First-principles data

At the PBEsol on HSE06 geometries level, Cu at an interstitial site (Cu_i) in alpha-quartz silica in P3221, #154 (charge +2, spin 1/2, about C1 symmetry, nucleus: O with 2 Si at 1.63 to 1.67 Å, 2.4 Å from the atom with the most spin) shows an isotropic part of the ¹⁷O hyperfine tensor of -14.0 MHz, an anisotropic ¹⁷O hyperfine coupling constant b (A∥ = a + 2b) of -4.74 MHz and an integrated spin magnetization in the atom's Voronoi volume of 0.026 electrons.